First-principles data

hybrid DFT (HSE06) gives F replacing O in polar orthorhombic hafnium oxide (space group Pca21) (on the O site with 3 Hf neighbours at a mean 2.10 Å, net spin 1 μB at charge 0 and 0 μB at charge -1, in a metastable form at charge 0) (remark: one charge is never the lowest (negative U); such values missed their lab check) an energy released on relaxing charge state 0 from the equilibrium geometry of charge state -1 to its own of 1.37 eV, a Huang–Rhys factor S for relaxation in charge state 0 from the geometry of charge state -1 of 61, a ħΩ (charge 0, 0/-1 configuration coordinate) of 19 meV, an energy released on relaxing charge state -1 from the equilibrium geometry of charge state 0 to its own of 0.96 eV, a Huang–Rhys factor S for relaxation in charge state -1 from the geometry of charge state 0 of 36 and a ħΩ (charge -1, 0/-1 configuration coordinate) of 21 meV.